Computed values

RhIr6 (R-3) / DFT-r2SCAN / heat of formation: -0.01 eV atom⁻¹
Mg13Zn7Sb4O28F4 (I-42m) / DFT-r2SCAN / heat of formation: -2.37 eV atom⁻¹